First-principles data

At the r2SCAN level, Cs2Se2O7 in P1 shows a V/N of 21 Å³/atom. According to r2SCAN, Zn3ScN3 in P63/mmc has a V/N of 11 Å³/atom.